compound  space group  method  result
TlHg2UF6  Fm-3m  r2SCAN+U  mean Bader basin volume (Tl) 31.9 Å³; mean Bader basin volume (Hg) 44.2 Å³; mean Bader basin volume (U) 15.3 Å³; mean Bader basin volume (F) 17.0 Å³
BaAuSb  P6_3/mmc, no. 194  r2SCAN+rVV10  mean Bader basin volume (Ba) 27.4 Å³; mean Bader basin volume (Au) 30.2 Å³; mean Bader basin volume (Sb) 34.4 Å³